compound	space group	theory	result
ZnTiN2 (zinc titanium nitride)	I-42d	r²SCAN	elastic constant (C11) 223 GPa; elastic constant (C12) 139 GPa; elastic constant (C13) 148 GPa; elastic constant (C33) 234 GPa; elastic constant (C44) 87.6 GPa; elastic constant (C66) 79.5 GPa
Zr2NiGe	P21/m	r²SCAN	elastic constant (C11) 260 GPa; elastic constant (C12) 90.7 GPa; elastic constant (C13) 80.7 GPa; elastic constant (C22) 216 GPa; elastic constant (C23) 134 GPa; elastic constant (C33) 183 GPa
Y2Mn3FeSi4	P-4m2	r²SCAN	elastic constant (C11) 157 GPa; elastic constant (C12) 69.2 GPa; elastic constant (C13) 54.7 GPa; elastic constant (C33) 200 GPa; elastic constant (C44) 80.4 GPa; elastic constant (C66) 74.9 GPa
Mg6Bi2AsN	Fm-3m	r²SCAN	elastic constant (C11) 125 GPa; elastic constant (C12) 31.0 GPa; elastic constant (C44) 31.8 GPa